HSE06+D3 run on Sr2TeI2 (space group No. 164), +1% biaxial strain in the (0001) plane finished: calculated min. direct gap = 4.147 eV, E_strained − E_unstrained = 0.776 meV per atom, mean in-plane stress σ_∥ (positive = tensile) = 0.356 GPa
hybrid DFT (HSE06) run on ordered RbKSe0.25S0.75 (space group No. 6) finished: largest normal-mode wavenumber at the simulation cell's Brillouin-zone center = 190.3 cm-1, mixing energy relative to RbKS and RbKSe in the Pnma structure = 1.995 meV per atom
WC run on MoAuAl (space group I4mm) finished: average volume per atom = 16 A^3/atom
DFT (r2SCAN) run on Zn2Ni3As (space group No. 166) finished: average volume per atom = 13 A^3/atom
DFT (r2SCAN) run on Na2PbBr4 (space group No. 65) (remark: without LO-TO splitting) finished: top zone-centre optical mode = 174 cm-1
optB86b-vdW run on W2Ru3Ag3 (space group No. 38) finished: average volume per atom = 15 A^3/atom
DFT (PBEsol) run on BaRu2C2 (space group I4/mmm), on the lattice of BaFe2C2 finished: density of states N(E) averaged over approximately E_F ± 0.2 eV = 0.670 states/eV per atom
DFT (r2SCAN) run on SnGeS4 (space group I-4), +4.5% biaxial strain in the (100) plane finished: E_strained − E_unstrained = 14.69 meV per atom, mean in-plane stress σ_∥ (positive = tensile) = 1.857 GPa
DFT (PBEsol) run on CsAuCl6 (space group No. 148) finished: ΔH_f = -0.7 eV/atom
DFT (PBEsol) run on MgBi2O4 (space group No. 12) finished: total (electronic + ionic) dielectric constant = 29
DFT (r2SCAN) run on CdZn2S2Se (space group No. 36) (remark: doubtful) finished: direction-averaged lattice contribution to the thermal conductivity at 300 K = 8.686 W m⁻¹ K⁻¹, directionally averaged lattice thermal conductivity at 300 K without isotope scattering = 8.963 W m⁻¹ K⁻¹
DFT (PBEsol) run on ordered Ti0.25Hf0.25Zr0.5 (space group No. 65) finished: density of states N(E) averaged over approximately E_F ± 0.2 eV = 1.544 states/eV per atom, mean Fermi velocity ⟨v_F⟩ = 4.027 10⁵ m/s, modulus of rigidity (Hill average) = 36.62 GPa, modulus of elasticity (Hill average) = 98.16 GPa, directionally averaged bare plasma frequency = 6.111 eV, orientation-averaged ρλ product = 5.885 10⁻¹⁶ Ω m²
DFT (PBEsol) run on ordered Al2Se0.5S2.5 (space group No. 1) finished: direction-averaged hole mass m_h (harmonic mean) = 1.414 mₑ, modulus of rigidity (Hill average) = 22.63 GPa, modulus of elasticity (Hill average) = 54.93 GPa, largest normal-mode wavenumber at the simulation cell's Brillouin-zone center = 495.7 cm-1, mixing energy relative to Al2Se3 and Al2S3 in the Cc structure = 2.467 meV per atom, Poisson's ratio (Voigt–Reuss–Hill average) = 0.214
DFT (r2SCAN) run on GaAl2As3 (space group No. 119), +2.4% biaxial strain in the (110) plane, other dimensions held finished: calculated min. direct gap = 1.431 eV
DFT (PBEsol) run on InAlPSb (space group Pmc21) finished: polycrystalline longitudinal elastic wave velocity v_l = 4.654 km/s, transverse wave speed c_T in a polycrystalline solid = 2.534 km/s, elastic-constant Debye temperature T_D = 281.2 K
DFT (r2SCAN) run on C15 TaV2, +0.8% biaxial strain in the (111) plane finished: density of states N(E) averaged over approximately E_F ± 0.2 eV = 1.529 states/eV per atom, E_strained − E_unstrained = 0.456 meV per atom, mean in-plane stress σ_∥ (positive = tensile) = 1.084 GPa
hybrid DFT (HSE06) run on Tl2PtCl6 (thallium chloroplatinate) (space group No. 225) finished: calculated min. direct gap = 2.752 eV
DFT (LDA) run on TiRuRhIn (space group F-43m) (remark: without LO-TO splitting) finished: top zone-centre optical mode = 220 cm-1
DFT (r2SCAN) run on SiSn (space group P-6m2) finished: calculated bandgap energy = 0.4 eV
DFT (r2SCAN) run on CsPH2 (space group Imm2) finished: electron band mass = 0.63 mₑ
MS1 run on CoCu4Sn (space group No. 216) (remark: not the ground state; doubtful: the cell isn't fully relaxed) finished: ΔH_f = 0.2 eV/atom
hybrid DFT (HSE06) run on ordered Ga0.75Al0.25Sb (space group No. 38), +1.2% uniaxial strain along [001] finished: maximum distance from Ga to its first-shell neighbors = 2.668 Å, average lateral strain = -0.354 %
DFT (PBEsol) run on MgPt2In (space group No. 139), -1.5% biaxial strain in the (001) plane finished: calculated bandgap energy = 0.0 eV
DFT (LDA) run on Hf2N2O (space group No. 139) finished: average volume per atom = 17 A^3/atom